TiMo2C2 [P-3m1] / isotropic Eliashberg theory in r2SCAN / superconducting critical temperature T_c from the isotropic Eliashberg equations 1.0 K
NaSc2O3 [P-3m1], spin-orbit: if heavy / isotropic Eliashberg theory in r2SCAN / superconducting critical temperature T_c from the isotropic Eliashberg equations 12.5 K
Zr2Sc [Immm, No. 71], spin-orbit: if heavy / isotropic Eliashberg theory in r2SCAN / superconducting critical temperature T_c from the isotropic Eliashberg equations 8.6 K
Nb3TaC4 [Pm-3m, No. 221] / isotropic Eliashberg theory in PBEsol / superconducting critical temperature T_c from the isotropic Eliashberg equations 10.2 K
rock-salt yttrium monosulfide, spin-orbit: if heavy / isotropic Eliashberg theory in r2SCAN / superconducting critical temperature T_c from the isotropic Eliashberg equations 4.4 K [measured: superconducting temperature = 1.9 K (NaCl type, 10% vacancies)]
TaHfN2 [Pbcm, No. 57] / isotropic Eliashberg theory in r2SCAN / superconducting critical temperature T_c from the isotropic Eliashberg equations 1.0 K
In3S4 [Fd-3m] / isotropic Eliashberg theory in PBEsol / superconducting critical temperature T_c from the isotropic Eliashberg equations 9.8 K
Mg3B4O [R-3m, No. 166] / isotropic Eliashberg theory in r2SCAN / superconducting critical temperature T_c from the isotropic Eliashberg equations 17.0 K
CuSiTe2 [P3m1], spin-orbit: if heavy / Eliashberg theory (on r2SCAN's linear response, with PBEsol's spin-orbit correction) / superconducting critical temperature T_c from the isotropic Eliashberg equations 0.8 K / anisotropic Migdal–Eliashberg critical temperature T_c (r²SCAN, SOC-corrected where applicable) 0.9 K / electron-phonon coupling constant λ 0.49 / r2SCAN logarithmically averaged phonon energy ħω_log, with the spin-orbit coupling correction if any 11.9 meV / r2SCAN electronic specific heat coefficient γ, including any spin-orbit correction 5.10 mJ/(mol K²) / r2SCAN London penetration depth λ_L in the clean limit, including any SOC correction 60 nm
ScGe3Te6 [P312], spin-orbit: if heavy / Eliashberg theory (on r2SCAN's linear response, with PBEsol's spin-orbit correction) / superconducting critical temperature T_c from the isotropic Eliashberg equations 1.9 K / anisotropic Migdal–Eliashberg critical temperature T_c (r²SCAN, SOC-corrected where applicable) 2.1 K / electron-phonon coupling constant λ 0.63 / r2SCAN logarithmically averaged phonon energy ħω_log, with the spin-orbit coupling correction if any 9.3 meV / r2SCAN electronic specific heat coefficient γ, including any spin-orbit correction 22.16 mJ/(mol K²) / r2SCAN London penetration depth λ_L in the clean limit, including any SOC correction 132 nm
ZrNb2C3 [P-3m1] / isotropic Eliashberg theory in r2SCAN / superconducting critical temperature T_c from the isotropic Eliashberg equations 8.3 K
Nb2ZrSc3N6 [Cmcm, No. 63] / isotropic Eliashberg theory in PBEsol / superconducting critical temperature T_c from the isotropic Eliashberg equations 1.1 K